Simulation summary

crystal & space group & method & total magnetic moment per atom [μB per atom] \\
\hline
tetragonal IrCo2Hf3 & P4/mmm, tetragonal & DFT (r2SCAN) & 0.43 \\
orthorhombic Fe4LaSi & Cmmm, orthorhombic & DFT (r2SCAN) & 0.00 \\
cubic AlMoVTi & F-43m, cubic & DFT (r2SCAN) & 0.04 \\
Fe2Ni3Zn & P4/mmm & DFT (r2SCAN) & 1.22 \\
HfNi9Al2 & P4/mmm & DFT (r2SCAN) & 0.14 \\
monoclinic PtCa5 & C2/m, monoclinic & DFT (r2SCAN) & 0.01 \\
monoclinic PbFeSe2O8 & C2/m, monoclinic & r2SCAN+U & 0.00 \\
MnIn(BF4)F2 & C2 & r2SCAN+U & 0.56 \\